{"formula": "Cs2AuCl", "sg": "Cmcm", "xc": "PET-MAD-S 1.6 (machine-learned potential)", "ΔE_f [eV per atom]": -1.28}
{"formula": "NaRbBi2O4", "sg": "No. 5", "xc": "r2SCAN+D3(BJ)-ATM", "remark": "doubtful: it includes the strain energy of another functional's geometry", "ΔE_f [eV per atom]": -1.46}
{"formula": "ordered In0.5Ga0.5S", "sg": "No. 140", "xc": "PBEsol", "ΔE_f [eV per atom]": -0.59}
{"formula": "Au2SnSb", "sg": "No. 160", "xc": "r2SCAN", "ΔE_f [eV per atom]": -0.01}
{"formula": "Ca4Sn3As5", "sg": "No. 8", "xc": "PBEsol", "ΔE_f [eV per atom]": -0.65}
{"formula": "NaInO2", "sg": "No. 166", "xc": "RPA@r2SCAN", "ΔE_f [eV per atom]": -1.93}
{"formula": "MgHfAsP", "sg": "P2/m", "xc": "HSE06", "ΔE_f [eV per atom]": -0.96}
{"formula": "Cu3Ge", "sg": "No. 221", "xc": "SCAN+rVV10", "ΔE_f [eV per atom]": -0.03}
{"formula": "ZnSbS", "sg": "Pmn21", "xc": "AM05", "remark": "doubtful: it includes the strain energy of another functional's geometry", "ΔE_f [eV per atom]": -0.19}
{"formula": "Pd5SnP", "sg": "No. 123", "xc": "optB88-vdW", "ΔE_f [eV per atom]": -0.49}
{"formula": "Bi2ZrO5", "sg": "Cmc21", "xc": "HSE06", "ΔE_f [eV per atom]": -1.94}
{"formula": "Ca2PtO4", "sg": "Cmmm", "xc": "PBEsol", "ΔE_f [eV per atom]": -2.11}